DFT results

[r2SCAN+D3(BJ)-ATM] Cu₂SnCl₆, neutral tin vacancy in a sheet, 36-atom cell: work function = 6.20 eV
[DFT-PBEsol] Mn2Ga2Sn [P-3m1]: volume = 16.1 Å³ per atom
[optB86b-vdW] Ti₂WB₂, (100)-oriented film, about 9 Å thick (on the ordered crystal's own axes), with Hf for the outermost Ti: density of states within about 0.2 eV of the Fermi level = 0.591 states/eV per atom
[BEEF-vdW] MgV2O4 [I41/amd], Ca substituting for Mg, 1 in 4 (remark: not the ground state; doubtful: it includes the strain energy of another functional's geometry): substitution energy = -0.20 eV
[hybrid DFT (HSE06)] CoPtGe₂ [P2₁/m], neutral germanium vacancy (6-fold site), 32-atom cell: density of states within about 0.4 eV of the Fermi level = 0.281 states/eV per atom
[DFT-PBEsol] IrNi₅Zn₄ [P4/mmm]: density of states within about 0.2 eV of the Fermi level = 0.610 states/eV per atom, shear modulus (Hill average) = 86.58 GPa, Young's modulus (Hill average) = 226.0 GPa, elastic constant C11 = 314.9 GPa, elastic constant C12 = 113.4 GPa, elastic constant C13 = 164.8 GPa
[hybrid DFT (HSE06)] CaRhN [P42/mmc], Ga substituting for Rh, 1 in 8: density of states within about 0.4 eV of the Fermi level = 0.246 states/eV per atom
[DFT-PBEsol] Y₂BiTe [R3̄m] (remark: without LO-TO splitting): highest zone-center phonon frequency = 167 cm⁻¹
[hybrid DFT (HSE06)] VAu7Cu8 [I4/mmm], middle pair (remark: doubtful): net spin moment of the cell = 6.368 μB
[MS2] CsPb₂Cl₅ [Immm], neutral cesium vacancy, 32-atom cell, from the pure elements (remark: doubtful: it includes the strain energy of another functional's geometry): formation energy = 5.08 eV
[hybrid DFT (HSE06)] ordered Ag₂Te₀.₅Se₂.₅ [I4/m], (110) slab, 18.5 Å film: calculated band gap = 0.00 eV
[r2SCAN+rVV10] W₄Ir₄MnCo₇ [Cm], close pair: density of states within about 0.4 eV of the Fermi level = 0.610 states/eV per atom, spin polarisation near the Fermi level = -7.09 %, net spin moment of the cell = 17.35 μB, largest spin moment on one atom = 3.185 μB